Ru(0001) with 1 ML of H in fcc sites, P atom (bonded to 3 H, and to Ru of the surface) of intact adsorbed PH3, θ = 0.99 nm⁻²
functional: r2SCAN ΔSCF on r2SCAN+rVV10 geometries
remark: not checked against measurements
shift in P 2p3/2 core ionisation energy (binding energy plus adsorbate-free surface work function) relative to phosphorus attached to 3 H in PH3 gas: -0.93 eV
initial-state P 2p3/2 binding energy shift (vs. P bound to 3 H in gaseous PH3, work function of the adsorbate-free surface added): 2.30 eV
core-hole screening part of ΔEB(P 2p3/2) relative to P coordinated by 3 H in PH3(g), with the adsorbate-free work function Φ added: -3.23 eV